Computed values

Within r2SCAN+D3(BJ)-ATM, a sheet of CdTeMoO6 (P-421m) (2 layers) is found to have a cleavage energy of 0.5 J/m².